First-principles data

Ni6Ca2GeC [R-3m] by r²SCAN → a 5.290 Å, unit cell dimension c 17.20 Å
B1 NpSe, (110) facet, slab thickness = 8.0 Å by r²SCAN (remark: doubtful: it includes the strain energy of another functional's geometry) → surface energy per unit area 0.67 J/m2
TiNi3Al4 [I4/mmm], (100) surface, 9.7 Å film by PBEsol → work function Φ 4.56 eV
TaHf5C6 [C2/m], (010) facet, slab thickness = 4.9 Å by r²SCAN → surface energy per unit area 3.87 J/m2
Bi3Se3O [P63/m], chlorine substitutional on oxygen (Cl(O)), 1/4 substitution by r2SCAN+D3(BJ) (remark: doubtful) → electronic DOS in a window of about ±0.4 eV centered on the Fermi energy 0.278 states/eV per atom
Zn3PtCa [Cmcm], (110) facet, slab thickness = 5.1 Å by PBEsol → work function Φ 3.99 eV
CuAgYLa [F-43m], (110) facet, slab thickness = 5.1 Å by r2SCAN+SOC → surface energy per unit area 0.90 J/m2
Fe2GeSi [P4/mmm], (110) facet, slab thickness = 9.9 Å by PBEsol → electronic DOS in a window of about ±0.2 eV centered on the Fermi energy 0.733 states/eV per atom
CoNbSi [Pnma] by HSE06 → calculated band gap 0.00 eV
Cd2MgO3 [Cc] by HSE06 → calculated band gap 2.01 eV
GaCuNiLa [R3m], (11-20) facet, slab thickness = 8.4 Å by r²SCAN → work function Φ 3.63 eV
Cd2OS [Pnma], neutral sulfur monovacancy (V(S)), 32-site supercell, all Δμ = 0 relative to the elemental phases by PBEsol → formation enthalpy 1.93 eV
Nb2FeB2 [P4/mbm] by SCAN+rVV10 → electronic DOS in a window of about ±0.4 eV centered on the Fermi energy 0.372 states/eV per atom, degree of spin polarisation around EF 16.62 %, maximum local spin moment 2.081 Bohr magnetons
Bi3Y4La4Sb [I4mm] by SevenNet-l3i5 (machine-learned potential) → enthalpy of formation -0.77 eV atom⁻¹
BiGaIr2Nb2 [I-42d] by MACE-MPA-0+D3(BJ) (machine-learned potential) → volume 19.6 Å³ per atom
AlCoSi [F-43m] by PBEsol+DMFT → largest paramagnetic-state d-shell local moment at long times 0.100 Bohr magnetons, maximum equal-time d-shell moment 1.289 Bohr magnetons
Ni8PdPtFe2 [P4/mmm] by r²SCAN → electronic DOS in a window of about ±0.4 eV centered on the Fermi energy 0.781 states/eV per atom, degree of spin polarisation around EF -57.68 %, maximum local spin moment 3.203 Bohr magnetons
Pt2S3 [R-3m], neutral Pt vacancy (3-fold site), 40-atom cell, Pt-rich by rVV10 → formation enthalpy 2.26 eV
ZnNaRbS2 [C2/c], copper substitutional on zinc (Cu(Zn)), 1/6 substitution by r²SCAN → substitution energy 1.85 eV
SrBeAsH [P3m1], (11-20) surface, 9.9 Å film by HSE06 → calculated band gap 1.91 eV
Ga2TeSe [P63mc] by rev-vdW-DF2 → volume 27.9 Å³ per atom
Y2ZrRh3 [P-3m1] by r2SCAN+SOC (remark: doubtful: it includes the strain energy of another functional's geometry) → enthalpy of formation -0.85 eV atom⁻¹
Ru2MgGe2 [P4/mbm] by r²SCAN → a 7.126 Å, unit cell dimension c 2.925 Å
AlCo2Ta2Sb [I-42d] by SevenNet-l3i5 (machine-learned potential) → lowest q = 0 optical phonon frequency ν_opt (minus sign if imaginary) 71.64 1/cm
ZrTaIr2Si2 [P21/m], Mo substituting for Ta, 1 in 4 by PBEsol → electronic DOS in a window of about ±0.4 eV centered on the Fermi energy 0.474 states/eV per atom
Ta4Ba3O12 [Im-3m], antimony substitutional on tantalum (Sb(Ta)), 1/8 substitution by HSE06 → electronic DOS in a window of about ±0.4 eV centered on the Fermi energy 0.079 states/eV per atom
SnAuPd2Sb [P3m1], lead substitutional on tin (Pb(Sn)), 1/6 substitution by HSE06 → electronic DOS in a window of about ±0.4 eV centered on the Fermi energy 0.303 states/eV per atom
Cu6PdPt5 [P2/m], (001) facet, slab thickness = 13.0 Å by r²SCAN → work function Φ 5.27 eV
Al6Sr5 [P-6m2], neutral strontium monovacancy (V(Sr)) (16-fold site), 33 atoms/cell by HSE06 → electronic DOS in a window of about ±0.4 eV centered on the Fermi energy 0.545 states/eV per atom
CaZn4Si3 [P4/mmm] by MVS → electronic DOS in a window of about ±0.4 eV centered on the Fermi energy 0.140 states/eV per atom
NbBiBa2O6 [C2/m], (010) facet, slab thickness = 9.0 Å by r2SCAN+rVV10 → ionization potential (IP) 4.35 eV
ZnTlCl3 [C2/m], neutral chlorine monovacancy (V(Cl)) (1-fold site), 30 atoms/cell by B3PW91 → calculated maximum bandgap in the neighbourhood of the Fermi energy 2.866 eV, calculated energy gap between occupied and unoccupied states 1.728 eV, net magnetic moment of the simulation cell (spin only) 1 Bohr magnetons, maximum local spin moment 0.237 Bohr magnetons